Computed values

the reaction NiCl2* + B* → NiCl* + BCl* on Ni(111); RPBE//rev-vdW-DF2 (remark: this method puts whole depositions too far uphill); reaction energy for separately adsorbed reactants and products -0.71 eV
reaction NiCl2* → NiCl* + Cl* on Ni-terminated δ-Ni2Si(100) (axes b < a < c) precovered with 5.7 Cl per nm², 1.05 nm² of surface per periodic cell; rev-vdW-DF2 (remark: this method puts whole depositions too far uphill; an adsorbed state may be short-lived; it may split as it lands); reaction energy for separately adsorbed reactants and products -0.10 eV
O transfer from RhO(chd)* to the Rh(100) surface, forming Rh(chd)*, chd: 1,3-cyclohexadiene; RPBE//rev-vdW-DF2 (remark: this method puts whole depositions too far uphill); reaction energy for separately adsorbed reactants and products -0.11 eV
the reaction Al(N(CH3)2)Cl2* → AlCl2* + N(CH3)2* on Al-terminated Ni2Al3(10-11); rev-vdW-DF2 (remark: this method puts whole depositions too far uphill); reaction energy for separately adsorbed reactants and products 0.36 eV
decomposition of SiHBr₃* into SiBr₃* and H* over Si/Ti-terminated TiSi₂(131) in the C54 phase (lattice constants ordered a < b < c); rev-vdW-DF2 (remark: not checked against measurements); reaction energy for separately adsorbed reactants and products -1.45 eV
decomposition of surface-bound C₂H₂ to 2 surface-bound CH fragments on the Ir(100) facet; r2SCAN+rVV10//rev-vdW-DF2 (remark: not checked against measurements); reaction energy for separately adsorbed reactants and products -0.61 eV
the reaction CH3OH* → CH3O* + H* on Ru(10-15) precovered with 5.9 C2H5 per nm², 1.35 nm² cell; r2SCAN+rVV10//rev-vdW-DF2 (remark: not checked against measurements; the layer rearranges into a higher form than its reference, and a lower one may exist; the layer rearranges into a lower form than its reference; the layer has a lower arrangement that the search missed; the search may have missed a lower arrangement of the layer); reaction energy for separately adsorbed reactants and products -0.45 eV
step Al(CH₃)₂Cl* + ZrI₄* → Al(CH₃)₂ClI* + ZrI₃* on ZrAl₃(110) (D0_23 structure, Al-terminated); optB88-vdW//rev-vdW-DF2 (remark: this method puts whole depositions too far uphill); reaction energy for separately adsorbed reactants and products 0.51 eV
amorphous SiO2 with 4.1 OH per nm², reaction O-H* + O-Y(OH)2* → (O)2Y(OH)* + H2O (condensation; following O-H* + YCp3 → O-Y(C5H5)2* + CpH and then O-Y(C5H5)2* + H2O → O-Y(C5H5)(OH)* + CpH and then O-Y(C5H5)(OH)* + H2O → O-Y(OH)2* + CpH; the grafted Y is bonded to two O and one OH of the surface), 1.45 nm² cell; rev-vdW-DF2//r2SCAN+rVV10 (remark: not checked against measurements; a surface group had already gained or lost an atom, unlike in the equation; may be largely strain; one patch of a glass that a learned potential made; the starting fragment isn't quite the equation's); energy of reaction including desorption of the gaseous product 0.84 eV; E_adsorbed products − E_reactants, before desorption -0.06 eV; desorption energy of the gas-phase product 0.89 eV
CH₃OH* → CH₃O* + H* on Mo(321) precovered with 3.0 (CH₃)₃CN/nm², 1.67 nm² of surface per periodic cell; r2SCAN+rVV10//rev-vdW-DF2 (remark: not checked against measurements; the layer has a lower arrangement that the search missed; the search may have missed a lower arrangement of the layer); reaction energy for separately adsorbed reactants and products -1.95 eV
reaction NH₃* + F* → NH₂* + HF* on Al/Cu-terminated η2-CuAl(001) (axes b < c < a); RPBE//rev-vdW-DF2 (remark: not checked against measurements); reaction energy for separately adsorbed reactants and products 1.45 eV
reaction Ni(tmeda)Cl* + AlH(CH3)2Cl* → NiH(tmeda)Cl* + Al(CH3)2Cl* on Al-terminated NiAl(100), tmeda: tetramethylethylenediamine; RPBE//rev-vdW-DF2 (remark: this method puts whole depositions too far uphill; a bond is so stretched that an adsorbate may be little more than its pieces); reaction energy for separately adsorbed reactants and products -0.21 eV